First-principles data

MgGeZn₂S₂O₂ (Pmm2) / LDA (remark: doubtful: the cell and its end members may not have kept one structure) / energy of mixing from MgGeZn2O4 and MgGeZn2S4 in the Pmm2 structure: 36.91 meV/atom
MgGeZn₂SO₃ (Pmm2) / LDA (remark: doubtful: the cell and its end members may not have kept one structure) / energy of mixing from MgGeZn2O4 and MgGeZn2S4 in the Pmm2 structure: 35.78 meV/atom